{"compound": "scheelite RaMoO4", "method": "DFT (r2SCAN)", "conduction-band density-of-states effective mass [m_e]": 2.7, "effective density of states in the conduction band at 300 K [cm⁻³]": 1.1e+20, "energy of the next conduction band above the lowest one [eV]": 0.00, "valence-band hole effective mass [m_e]": 5.0, "hole density-of-states effective mass [m_e]": 12, "valence band effective density of states N_v at 300 K [cm⁻³]": 1.1e+21}